H-passivated Si(100)-2×1 surface made up of H–Si–Si–H dimers, band of the rock of CH3 bonded to C (mixed with the rock of CH2 bonded to C and N; the highest in wavenumber of 4 such; one mode per cell) at the reacting site after the step Si-H* + Hf(NEtMe)4 → Si-Hf(NEtMe)3* + HNEtMe, computational cell 1.2 nm² in area; rev-vdW-DF2 (remark: not checked against measurements; the product may have lower forms); infrared intensity per cell for polarization perpendicular to the surface: 1.7 km/mol
bare α-quartz SiO2(0001), closed by siloxane bridges, band of the symmetric C-H stretch of CH2 bonded to C and N (the lower in wavenumber of 2 such; one mode per cell) at the reacting site after the step Hf(NEtMe)4 → Hf(NEtMe)3* + NEtMe*, computational cell 1.4 nm² in area; r2SCAN+rVV10 (remark: not checked against measurements; the product may have lower forms); infrared intensity per cell for polarization perpendicular to the surface: 6.0 km/mol